Computed values

| formula | space group | system | theory | remark | result |
|---|---|---|---|---|---|
| monoclinic HfZrWTiTe₈ | C2, no. 5 | - | rev-vdW-DF2 | - | mean density of states in a window of roughly ±0.4 eV centred on EF 0.563 states/eV per atom; mixing energy relative to Zr₂WTiTe₈ and Hf₂WTiTe₈ in the C2/m structure -0.204 meV atom⁻¹ |
| MnCo2Ge | Fm-3m | Al substituting for Mn, 1 in 8 | optB86b-vdW | - | mean density of states in a window of roughly ±0.4 eV centred on EF 0.411 states/eV per atom; total spin magnetic moment of the cell 36 μ_B; maximum spin magnetic moment on a single atom 3.008 μ_B |
| orthorhombic Nb₅Ge | Cmmm, no. 65 | neutral vacant Nb site (site 2 of 3), supercell of 24 atoms | r2SCAN+SOC | - | mean density of states in a window of roughly ±0.4 eV centred on EF 0.876 states/eV per atom |
| tetragonal Ta₂Si | I4/mcm, no. 140 | substitutional Pb impurity at the Si site, on 1 of 8 sublattice sites | DFT-r2SCAN | - | mean density of states in a window of roughly ±0.4 eV centred on EF 0.561 states/eV per atom |
| tetragonal La₂Y₂Sn₂O | I4/mmm, no. 139 | neutral O self-interstitial, supercell of 35 atoms | DFT-r2SCAN | - | mean density of states in a window of roughly ±0.4 eV centred on EF 0.663 states/eV per atom |
| Sc3Zn2In | P4/mmm | W substituting for Sc (8-fold site), 1 in 12 | vdW-DF-cx | - | mean density of states in a window of roughly ±0.4 eV centred on EF 0.692 states/eV per atom |
| cubic HfMoCr₄ | F4̄3m, no. 216 | neutral vacant Hf site, supercell of 24 atoms | BEEF-vdW | - | mean density of states in a window of roughly ±0.4 eV centred on EF 0.895 states/eV per atom |
| cubic AuCr₄GaS₈ | F4̄3m, no. 216 | - | DFT-PBEsol | not the ground state | mean density of states in a window of roughly ±0.4 eV centred on EF 0.271 states/eV per atom; spin polarization ratio near the Fermi energy 73.22 %; maximum spin magnetic moment on a single atom 2.716 μ_B |
| Y2Ge2Bi | P4/mbm | - | DFT (LDA) | - | mean density of states in a window of roughly ±0.4 eV centred on EF 0.587 states/eV per atom |
| monoclinic Si₇C | Pm, no. 6 | substitutional As impurity at the Si site (site 2 of 7), on 1 of 28 sublattice sites | GFN1-xTB (tight binding) | doubtful: this method may have relaxed the cell to another structure than the given one | mean density of states in a window of roughly ±0.4 eV centred on EF 0.260 states/eV per atom |
| trigonal NbMo₂RuN₄ | P3m1, no. 156 | neutral Ru-on-Mo antisite defect (site 2 of 2), supercell of 32 atoms | revTPSS | - | mean density of states in a window of roughly ±0.4 eV centred on EF 0.520 states/eV per atom |
| orthorhombic Pd₄Ag₃AuZn₂ | Amm2, no. 38 | - | SG4 | - | mean density of states in a window of roughly ±0.4 eV centred on EF 0.274 states/eV per atom; mixing energy relative to Pd₂Au₂Zn and Pd₂Ag₂Zn in the I4/mmm structure -10.19 meV atom⁻¹ |